First-principles data

crystal; space group; system; theory; remark; result
one added water molecule (whole or as two hydroxyls) in amorphous In-Zn oxide (In:Zn = 1:5); -; at a site beside a void where it rests at charge 0 as two hydroxyls, with O bonded to Zn at 1.98 Å, Zn at 2.01 Å, In at 2.25 Å, and O bonded to Zn at 1.98 Å, In at 2.24 Å, Fermi level at the conduction band minimum, against water vapour; HISS; "a learned potential made the glass; not checked against measurements, and a related check on crystals missed; without dispersion; one site in one model"; defect formation energy, q = 0 -2.05 eV
wurtzite AlN(0001) film sandwiched between Al-terminated NiAl(001) electrodes under short-circuit conditions; -; ferroelectric: 8 cation layers, single domain, electrodes: CsCl-type NiAl strained to the ferroelectric, interfaces: abrupt; PBEsol with a finer k-mesh on r2SCAN+rVV10 geometries; "the same calculation in HSE06 missed its lab check; the electrode is strained by up to 6.0%"; "electron SBH at the interface on the tail side of the polarization vector 1.51 eV; n-type Schottky barrier with polarisation pointing towards the interface 2.36 eV; hole Schottky barrier height with polarization pointing away from the interface 2.74 eV; p-type Schottky barrier with polarisation pointing towards the interface 1.89 eV"
O interstitial in amorphous Ga2O3; -; site optimized at q = 0 to a peroxide unit, with Ga neighbors 1.89 and 2.02 Å from one O and 1.88 and 2.05 Å from the other; HISS; "a learned potential made the glass; not checked against measurements, and a related check on crystals missed; one site in one model"; "transition level ε(2−/0) measured down from the CBM 2.20 eV; transition level ε(2−/0) measured from the VBM 2.28 eV"
product-side complex on the gas-phase pathway from MoOCl4 + Si(OSiH3)3 to MoOCl3 + SiCl(OSiH3)3; -; "doublet; second reactant: a molecular model of an E′ centre, which is a threefold Si with an unpaired electron; surface modeled: silica"; ωB97M-V//ωB97X-D3(BJ); not checked against measurements; enthalpy change from the free reactants at 298 K -384.3 kJ/mol
gaseous ZrCl4(NH3); -; name: amminetetrachlorozirconium; PBE0-D3(BJ)//ωB97X-D3(BJ); not checked against measurements; "vertical ionisation energy (VIE) 10.69 eV; adiabatic ionisation potential (AIP) 9.81 eV; vertical electron affinity 0.75 eV; adiabatic electron affinity EA_ad 1.23 eV; first VDE of the corresponding monoanion 1.71 eV"
ZrO2:(La,Mo) in the polar Pca2₁ phase, on 6.25% and 3.12% of cation sites respectively; -; unstressed, disorder represented by a single Zr29La2MoO64 quasirandom cell; LDA; not checked against measurements; "a-axis lattice parameter 5.238 Å; cell length b 5.056 Å; lattice parameter c 5.067 Å"
the reaction cyclo[CCH(O)CHCHCH]* → cyclo[CCCH(O)CHCH]* + H* on Ru(10-15); -; -; RPBE//rev-vdW-DF2; not checked against measurements; reaction energy at infinite separation of the adsorbed species -0.20 eV
InMo6Se8 Chevrel phase; -; cell and coordinates from the r²SCAN meta-GGA; r2SCAN + Boltzmann transport with a constant mean free path; not checked against measurements; "Δρ_⊥/ρ_0 (orbital, averaged over three axes, Bλ = 100 T·nm) 2.2 %; Δρ_⊥/ρ_0 (orbital, averaged over three axes, Bλ = 1000 T·nm) 58 %; orbital LMR at B × MFP = 100 T nm (mean of three axes) 1.4 %; orbital LMR at B × MFP = 1000 T nm (mean of three axes) 37 %"
zinc-blende GeSi; F-43m, No. 216; Ba incorporated on the Si sublattice (Ba(Si)); DD-RSH-CAM; -; "r_min(Ba–Ge), charge state q = 0 2.86 Å; displacement of Ba from the lattice site in charge state 0 1.29 Å; r_min(Ba–Ge), charge state q = -1 3.02 Å; displacement of Ba from the lattice site in charge state -1 1.30 Å; r_min(Ba–Ge), charge state q = -2 3.08 Å; displacement of Ba from the lattice site in charge state -2 1.31 Å"
hexagonal La2O3; -; La vacancy (V(La)), spin-polarized, total moment 1 μB at charge state -2 and 0 μB at charge state -3; HSE; one charge is never the lowest (negative U); "transition level ε(3−/2−) measured from the VBM 0.96 eV; transition level ε(3−/2−) measured down from the CBM 4.28 eV"
cubic Be2 Cu1; Fd-3m, No. 227; monocrystalline with (110) top facet, current flow in the plane of that facet and normal to [1-10], zero surface specularity; r2SCAN + a Boltzmann size-effect model; "not checked against measurements; its bulk resistivity comes from a calculation that missed its lab check"; "ρ_film (5 nm, 295 K) 16.7 μΩ·cm; ρ_film (10 nm, 295 K) 11.4 μΩ·cm; ρ_film (20 nm, 295 K) 8.23 μΩ·cm"
monoclinic Hf1 O4 Zr1; P2_1, No. 4; Cr incorporated on the Hf sublattice (Cr(Hf)), alloy with ordered site occupancies; HSE; -; "r_min(Cr–O), charge state q = -1 1.95 Å; displacement of Cr from the lattice site in charge state -1 0.29 Å; r_min(Cr–O), charge state q = -2 2.03 Å; displacement of Cr from the lattice site in charge state -2 0.20 Å"
isolated neutral Cu–Kr diatomic system; -; lowest-lying state found, classical elastic scattering, repulsive part of the interaction, Cu initially at rest, vs. Kr lab kinetic energy; scalar-relativistic r2SCAN; not checked against measurements; "nuclear stopping power per unit atomic number density at 232 eV 429 eV Å²; nuclear stopping power per unit atomic number density at 696 eV 810 eV Å²; nuclear stopping power per unit atomic number density at 2319 eV 1530 eV Å²; nuclear stopping power per unit atomic number density at 6956 eV 2360 eV Å²"
gas-phase reaction NiCp2 + H2 → NiCpH + CpH; -; -; CCSD(T)//PBE0-D3(BJ); "not checked against measurements; the saddle lies below the separated products; the program warned about an electronic state; oxidative addition wasn't searched"; Δ‡H (one step, 298 K, from separated reactants) 184.1 kJ/mol
H3PO4-aided reaction of Si(NHSiH3)2(OH)-NHSiH3 (SiN cluster model) with liquid water to break the Si-N bond; -; 3 extra explicit H2O, [etchant] = 1 M, associative pathway; B3LYP-D4/C-PCM; "this method missed its lab check; ωB97M-V's Si-N barriers are far below those from measured etch rates"; free energy rise between the two structures that determine the ωB97M-V barrier (25 °C) 54.8 kJ/mol
thermal ALD of WSi2 on Si-terminated tetragonal WSi2(112) from WBr5, then SiH2Cl2; -; doses: 10 Pa for 2 s then 100 Pa for 10 s, with 5 s purges; a mean-field microkinetic model on RPBE//rev-vdW-DF2 (worse than guessing on published processes); "this model missed its lab check; growth from the precursor alone may be false; some by-products' volatility is assumed; saturation is unsure, as dense layers rebuild the surface; unlimited, CVD-like growth from an endless supply of gas, off the film's composition"; "net number of Si atoms deposited per unit area per cycle at 400 °C 0.00 atoms/nm²; net number of W atoms deposited per unit area per cycle at 400 °C 0.66 atoms/nm²"